Simulation summary

crystal; space group; functional; hole mass (harmonic mean over directions) [m_e]
MgCd3STe3; P3m1; DFT (r2SCAN); 0.311
TlO3Br; R3m; BEEF-vdW; 5.568